We ran RPBE on Al self-interstitial diffusion along a grain boundary in CsCl-type NiAl (Σ3 symmetric tilt, plane (112), axis [1-10]) (remark: not checked against measurements; the defect's lowest form includes an antisite, and might come apart) and found that its segregation energy referenced to the identical defect in bulk NiAl (negative values favor segregation) is -1.29 eV.